Q: What does r2SCAN shifted to the HSE06 gap give for rhombohedral AmGeO (R3̄m)?
A: The calculated absorption onset relative to the band gap is 0.37 eV, the energy at which direct absorption first reaches 10 per micrometre is 1.53 eV, the α_direct at λ = 589 nm is 26 per μm and the ideal solar cell efficiency η (thickness L = 0.5 μm, direct absorption) is 22.0 %.

Q: What does HSE06 give for monoclinic C₁₃H₁₃ClN₂O₃ (P2₁)?
A: The calculated energy band gap is 3.65 eV.

Task: estimate the r2SCAN+rVV10 result for rhombohedral MnBi₆Se₁₀ (R3̄m).
Answer: magnetization M 0.29 μ_B/atom

Q: What does r2SCAN give for tetragonal InZn₂Pd₃ (P4/mmm)?
A: The shortest Pd–Zn bond length is 2.63 Å and the shortest Pd–In bond length is 2.84 Å.

Q: What does r2SCAN give for orthorhombic Ir₃Fe (Imm2)?
A: The mean Bader charge on iron atoms is 0.83 e and the mean Bader charge on iridium atoms is -0.28 e.

Q: What does r2SCAN give for orthorhombic Sn₃Zn₂Sr₂ (Cmcm)?
A: The CIELAB lightness L* is 81, the CIELAB a* is -1, the b* is 2 and the chroma C* is 2.

Task: estimate the r2SCAN+U result for tetragonal TaMnNiO₆ (P4₂nm).
Answer: O 2p electron count per atom (filled states) 4.9 and occupied O 2p band center relative to the Fermi level -3.08 eV

Task: estimate the r2SCAN result for tetragonal RuGaBiO₆ (P4₂nm).
Answer: shortest Ru–O bond length 1.95 Å, shortest Ga–O bond length 1.97 Å and shortest Bi–O bond length 2.13 Å

Q: What does r2SCAN give for hexagonal In₂Pd₃Ba (P6/mmm) (remark: metallic, and in good metals electrons carry most of the heat)?
A: The ratio of bulk to shear moduli (K/G) is 2.21, the longitudinal wave speed c_L is 4.02 km/s, the transverse sound velocity is 2.13 km/s, the mean sound velocity v_m is 2.38 km/s, the Debye temp. is 253 K and the κ_ph,min is 0.59 W m-1 K-1.

Task: estimate the r2SCAN result for orthorhombic Pd₃Te₂ (Cmcm).
Answer: C_abs/V of a small sphere in water (400–700 nm) 26 μm²/μm³ and C_abs/V of a small sphere in water (700–1350 nm) 4.3 μm²/μm³

Q: What does r2SCAN give for tetragonal AuNi₉Fe₂ (P4/mmm)?
A: The Fe magnetic moment is 3.15 μ_B and the Au magnetic moment is 0.04 μ_B.

Task: estimate the r2SCAN+rVV10 result for YScIn2Te4 (P2/m) (remark: metallic, and in good metals electrons carry most of the heat).
Answer: ratio of bulk to shear moduli (K/G) 1.49, longitudinal wave speed c_L 3.38 km/s, transverse sound velocity 2.01 km/s, mean sound velocity v_m 2.23 km/s, Debye temp. 210 K and κ_ph,min 0.41 W m-1 K-1